Computed values

Within EAM (force field), face-centered cubic aluminum (at 5 GPa) is found to have a H − H_bcc of -54.15 meV/atom.